Calculated properties

crystal, system, functional, remark, isotropic HFCC a_iso of antimony-121 [MHz], anisotropic ¹²¹Sb hyperfine constant b (A∥ = a + 2b) [MHz]
Si, "Au_{Si}-Sb_{Si} complex, charge +1, spin 1/2, about Cs symmetry, nucleus: Sb with 3 Si at 2.53 to 2.54 Å and 1 Au at 2.61 Å, part of the defect, 4.08 Å from the atom with the most spin", DD-PBE0 on HSE06 geometries, the ground state is unsure; the isotropic part lacks core polarization, -28.5, 9.18